First-principles data

Compound; Case; Functional; Remark; Result
7.6×10²⁰ cm⁻³ Sb-doped SiC (polytype 3C, F-43m, C-site dopant fraction 1.56%); regularly spaced neutral dopants, constrained to the pristine r2SCAN cell, no SO coupling; TASK on r²SCAN geometries; not checked against measurements; "v_doped/v_undoped (band velocity at the Fermi surface, supercell folding corrected) 1.01; Bloch character of the unfolded band at the Fermi energy 82 %; fraction of the band's weight on antimony at the Fermi surface 3.5 %; percentage contribution of the replaced atom to the undoped band at the Fermi level 0.4 %"
heavily doped Ge (Fd-3m) with Ga substituting for 0.781% of the host atoms (3.4×10²⁰ cm⁻³); neutral dopants in a periodic supercell, undoped r2SCAN lattice parameters, without SOC, CBM taken at L; LAK on r²SCAN geometries; not checked against measurements; "v_doped/v_undoped (band velocity at the Fermi surface, supercell folding corrected) 0.99; Bloch character of the unfolded band at the Fermi energy 96 %; fraction of the band's weight on gallium at the Fermi surface 1.8 %; percentage contribution of the replaced atom to the undoped band at the Fermi level 0.8 %"
In-substituted Si3Ge (P-4m2, 2.08% of Ge atoms replaced, dopant density 2.5×10²⁰ cm⁻³); ordered alloy, periodically repeated neutral dopants, lattice constants fixed at the undoped r2SCAN values, no SOC; DFT (r2SCAN); not checked against measurements; "v_doped/v_undoped (band velocity at the Fermi surface, supercell folding corrected) 0.95; Bloch character of the unfolded band at the Fermi energy 83 %; fraction of the band's weight on indium at the Fermi surface 4.3 %; percentage contribution of the replaced atom to the undoped band at the Fermi level 0.7 %"
heavily doped Si (Fd-3m) with Sn substituting for 0.463% of the host atoms (2.3×10²⁰ cm⁻³); regularly spaced neutral dopants, constrained to the pristine r2SCAN cell, no SO coupling; TASK on r²SCAN geometries; not checked against measurements; "v_doped/v_undoped (conduction band velocity, supercell folding corrected, at the filling level for one electron per dopant) 1; unfolded CB spectral weight at EF assuming 1 e⁻ per dopant 99 %; Sn contribution to the conduction band at the energy reached by filling it with one electron per dopant 0.7 %; replaced-atom character of the undoped conduction band at the energy corresponding to a filling of one electron per dopant 0.5 %"